formula	symmetry	theory	result
MgV$_2$Ir$_3$Sb$_3$	Imm2, no. 44	DFT-r2SCAN	shear modulus 64 GPa; Young's modulus 170 GPa
V2F5	C2/c	DFT-r2SCAN	magnetic moment 0.71 μB per atom
Li$_2$Nb$_3$N$_4$(0001)	R$\bar{3}$m, no. 166	DFT-r2SCAN	work function 2.41 eV
TlSb$_3$S$_5$	P2$_1$/c, no. 14	r²SCAN+rVV10	shear modulus 13 GPa; Young's modulus 33 GPa